DFT results

* GeBiSbSe₄ (Pm), Pm order with 67% unlike pairs: r²SCAN (remark: doubtful: it includes the strain energy of another functional's geometry) heat of formation -0.3 eV atom⁻¹
* Sr₂Ag₂MgO₂Se₂ (I4/mmm): HSE06 theoretical E_g 1.9 eV
* Al₄GaN₄As (I-4m2), +1.5% uniaxial strain along [001]: r²SCAN avg. transverse strain ε_T -0.513 %
* TiFe₄In (F-43m): AM05 (remark: doubtful) average DOS within approximately ±0.2 eV of the Fermi level 0.679 states/eV per atom, spin polarization around the Fermi energy 12.68 %, largest local spin magnetic moment μ_spin 1.965 μ_B